First-principles data

r2SCAN-L run on Hf5TiS6 (P-62m) finished: calculated energy band gap = 0.0 eV
HSE06 run on Cs2KCdF6 (C2/m) finished: calculated energy band gap = 0.0 eV
DD-PBE0+SOC run on BaSrCa2O8 (#12) finished: calculated energy band gap = 5.8 eV
HSE06 run on La2CuSi3 (#187), cell parameters taken from La2AgSi3 finished: calculated energy band gap = 0.0 eV